DFT results

the (010) silver selenide surface (space group Pnma) (9.6 Å thick) was studied in HLE16, where its electron affinity equals 5.33 eV. A slab cut parallel to the (100) plane of AlMoSb (~9 Å thick) was studied in DFT-PBEsol, where its lattice constant a equals 3.434 Å, its lattice constant b equals 8.579 Å, its mean distance to the nearest neighbour equals 2.730 Å and its height between the outermost atoms equals 6.995 Å. Within HISS, LiNbO3-type zinc metastannate is found to have a calculated widest gap near the Fermi level of 4.498 eV and a calculated gap between filled and empty levels of 4.498 eV. In the lab, it shows a band gap of 3.4 eV. the (110) AlCrFe$_2$ surface (space group P4/mmm) (3.9 Å thick) was studied in rev-vdW-DF2 (remark: doubtful), where its net moment equals 0.31 μB per atom. Ir4Bi4TeS3 (space group R3) was studied in PET-OMAD-S (machine-learned potential), where its transverse speed of sound in a polycrystal equals 2.369 km/s and its elastic Debye temperature equals 287.7 K. BaCaFeO$_6$Sr (space group I$\bar{4}$) was studied in DFT-PBEsol, where its largest spin moment on one atom equals 2.251 μB. Within DFT-PBEsol, the (110) GeI$_3$In surface (space group Cmcm) (4.1 Å thick) (remark: doubtful: the cell's symmetry or starting geometry may have kept it from a lower structure) is found to have an electron affinity of 4.70 eV. Within DFT-HSE06, the (010) CdCu$_2$GeSTe$_3$ surface (space group Cm) (4.2 Å thick) is found to have a surface energy of 0.31 J/m². $\mathrm{C_{N}}$ (next to 3 Ta and 3 V) in ordered Ta$_{0.5}$Nb$_{0.5}$VN$_2$ (space group P$\bar{6}$m2) (site fraction 1/16) was studied in DFT-HSE06, where its density of states within about 0.4 eV of the Fermi level equals 0.229 states/eV per atom. $\mathrm{Va_{C}}^{0}$ (next to 3 Mo and 3 Nb) in ordered Ta$_{0.5}$Nb$_{0.5}$MoC (space group P3m1) (24 atoms per supercell) was studied in DFT-PBEsol, where its density of states within about 0.4 eV of the Fermi level equals 0.536 states/eV per atom. Within DFT-PBEsol, Al$_2$In$_3$N$_2$P$_3$ (space group Imm2) is found to have an energy of formation of -0.24 eV per atom. Cl$_2$Li$_4$O (space group I4/mmm) was studied in PBEsol+D3, where its volume equals 12.8 Å³ per atom.